First-principles data

PET-MAD-S 1.6 (machine-learned potential) run on PbCaSb₄O₁₂ (No. 162), +2% strain applied along the [11̄00] axis finished: total energy per atom referenced to zero strain = 2.941 meV per atom, applied uniaxial stress (σ > 0 for tension) = 3.397 GPa
r2SCAN meta-GGA run on Ba₂ZrTiO₆ (No. 225), (110) in-plane biaxial strain of +1.6% finished: total energy per atom referenced to zero strain = 7.416 meV per atom, average in-plane stress (tensile positive) = 5.259 GPa
MACE-MPA-0 (machine-learned potential) run on CoCuAl₂ (No. 160), (101̄0) in-plane biaxial strain of +1% finished: total energy per atom referenced to zero strain = 1.467 meV per atom, average in-plane stress (tensile positive) = 1.725 GPa
PET-OMat-S+D3(BJ) (machine-learned potential) run on KLaTi2O6 (P4/mmm), +2.4% biaxial strain in the (001) plane finished: total energy per atom referenced to zero strain = 13.41 meV per atom, average in-plane stress (tensile positive) = 7.178 GPa
SevenNet-0 (machine-learned potential) run on CrVBi₂ (No. 164), (0001) in-plane biaxial strain of +0.8% (remark: doubtful: it relaxed to a cell whose proportions differ from the given one's by over 8%) finished: total energy per atom referenced to zero strain = 0.667 meV per atom, average in-plane stress (tensile positive) = 0.607 GPa
rigid-ion Morse (force field) run on NiCr2O4 (Fd-3m), -1.5% uniaxial strain along [001] finished: total energy per atom referenced to zero strain = 1.047 meV per atom, applied uniaxial stress (σ > 0 for tension) = -2.061 GPa
PET-MAD-S 1.6 (machine-learned potential) run on Ge3Si3N8 (Imm2), -1.5% biaxial strain in the (001) plane finished: total energy per atom referenced to zero strain = 6.603 meV per atom, average in-plane stress (tensile positive) = -8.023 GPa
PET-OMAD-S (machine-learned potential) run on AgCu (No. 156), (112̄0) in-plane biaxial strain of -0.75% finished: total energy per atom referenced to zero strain = 0.845 meV per atom, average in-plane stress (tensile positive) = -1.246 GPa
PBE+D3(BJ) run on CuAu-ordered Ga2PAs (P-4m2), +1% uniaxial strain along [001], other dimensions held finished: total energy per atom referenced to zero strain = 0.800 meV per atom, applied uniaxial stress (σ > 0 for tension) = 1.177 GPa
PET-OMat-S (machine-learned potential) run on Sc₃AlN₄ (No. 12), (001) biaxial strain, ε_∥ = -2.4%, ε_⊥ = 0 finished: total energy per atom referenced to zero strain = 21.31 meV per atom, average in-plane stress (tensile positive) = -13.86 GPa
PET-MAD-S 1.6 (machine-learned potential) run on ZrPdSi₂ (No. 31), uniaxially strained by +2% along [001], zero transverse strain finished: total energy per atom referenced to zero strain = 4.557 meV per atom, applied uniaxial stress (σ > 0 for tension) = 4.571 GPa
DFT (PBEsol) run on GaAlSb₂ (No. 160), -1.5% strain applied along the [112̄0] axis finished: total energy per atom referenced to zero strain = 1.701 meV per atom, applied uniaxial stress (σ > 0 for tension) = -1.232 GPa
PET-OMat-S+D3(BJ) (machine-learned potential) run on Ag2TaNbO6 (R3), +1% biaxial strain in the (0001) plane finished: total energy per atom referenced to zero strain = 1.620 meV per atom, average in-plane stress (tensile positive) = 2.109 GPa
PET-MAD-S 1.6 (machine-learned potential) run on cubic InN, (001) in-plane biaxial strain of -1.6% finished: total energy per atom referenced to zero strain = 3.230 meV per atom, average in-plane stress (tensile positive) = -2.169 GPa
PET-OMat-S (machine-learned potential) run on KNb₄O₅F (No. 123), +1.8% shear deformation between [100] and [001] finished: total energy per atom referenced to zero strain = 0.725 meV per atom, shearing stress = 0.983 GPa
MACE-MPA-0 (machine-learned potential) run on Ru₂Pt (No. 12), +6.75% shear deformation between [001] and [010] finished: total energy per atom referenced to zero strain = 32.95 meV per atom, shearing stress = 10.62 GPa
PBE+D3(BJ) run on In₃Sb₃SeTe₈ (No. 8), (001) in-plane biaxial strain of -0.8% finished: total energy per atom referenced to zero strain = 0.766 meV per atom, average in-plane stress (tensile positive) = -0.507 GPa
r2SCAN meta-GGA run on Sc₃Ga₅BAl₃N₁₂ (No. 157), (101̄0) biaxial strain, ε_∥ = -3%, ε_⊥ = 0 finished: total energy per atom referenced to zero strain = 29.87 meV per atom, average in-plane stress (tensile positive) = -14.86 GPa
SevenNet-l3i5 (machine-learned potential) run on InAl₄P₅ (No. 160), -1% strain applied along the [0001] axis finished: total energy per atom referenced to zero strain = 0.938 meV per atom, applied uniaxial stress (σ > 0 for tension) = -1.367 GPa
PET-OMAD-S+D3(BJ) (machine-learned potential) run on HfZrO4 (Pc), -0.5% biaxial strain in the (001) plane finished: total energy per atom referenced to zero strain = 0.815 meV per atom, average in-plane stress (tensile positive) = -2.413 GPa
PBE+D3(BJ) run on ZrPtS₄ (No. 10), -4.5% strain applied along the [010] axis finished: total energy per atom referenced to zero strain = 19.79 meV per atom, applied uniaxial stress (σ > 0 for tension) = -7.116 GPa
DFT (PBE) run on Al₂NP (No. 156), (101̄0) in-plane biaxial strain of -1.5% finished: total energy per atom referenced to zero strain = 5.186 meV per atom, average in-plane stress (tensile positive) = -3.668 GPa
DFT (PBE) run on beta-K₂Hg₃Ge₂S₈, +3.38% shear deformation between [001] and [010] finished: total energy per atom referenced to zero strain = 0.850 meV per atom, shearing stress = 0.290 GPa
MACE-MPA-0 (machine-learned potential) run on ZrTiCu₂ (No. 8), -0.5% strain applied along the [001] axis finished: total energy per atom referenced to zero strain = 0.066 meV per atom, applied uniaxial stress (σ > 0 for tension) = -0.256 GPa
PET-MAD-S 1.6 (machine-learned potential) run on CSi₃ (No. 115), +4.5% shear deformation between [100] and [001] finished: total energy per atom referenced to zero strain = 10.55 meV per atom, shearing stress = 5.131 GPa
DFT (PBE) run on Na₃Cl₂I (No. 164), (0001) in-plane biaxial strain of +2.4% finished: total energy per atom referenced to zero strain = 2.834 meV per atom, average in-plane stress (tensile positive) = 0.826 GPa
PET-OMat-S (machine-learned potential) run on CuAlCr₄S₈ (No. 216), (111) in-plane biaxial strain of -1% finished: total energy per atom referenced to zero strain = 1.941 meV per atom, average in-plane stress (tensile positive) = -1.711 GPa
EAM (force field) run on PdAu (No. 166), (0001) in-plane biaxial strain of +0.5% finished: total energy per atom referenced to zero strain = 0.523 meV per atom, average in-plane stress (tensile positive) = 1.053 GPa
DFT (PBE) run on NbAl₅ (No. 182), -0.8% strain applied along the [0001] axis finished: total energy per atom referenced to zero strain = 0.301 meV per atom, applied uniaxial stress (σ > 0 for tension) = -0.949 GPa
PBEsol+D3(BJ) run on CdZnSeTe (P3m1), +1.5% biaxial strain in the (10-10) plane (remark: doubtful: it includes the strain energy of another functional's geometry) finished: total energy per atom referenced to zero strain = 14.88 meV per atom
rigid-ion Morse (force field) run on cubic BaSnO3 (Pm-3m), -0.75% uniaxial strain along [110] finished: total energy per atom referenced to zero strain = 0.586 meV per atom, applied uniaxial stress (σ > 0 for tension) = -1.788 GPa
GFN1-xTB (tight binding) run on Sn₃Ge₃Si₄ (No. 44), (001) in-plane biaxial strain of -0.75% finished: total energy per atom referenced to zero strain = 0.880 meV per atom, average in-plane stress (tensile positive) = -0.658 GPa